Calculated properties

monoclinic RhAsS4 [C2/m] / r2SCAN+rVV10 / hull distance: 28 meV per atom / cohesive energy Ec: 3.90 eV per atom / calculated density: 4.40 g/cm3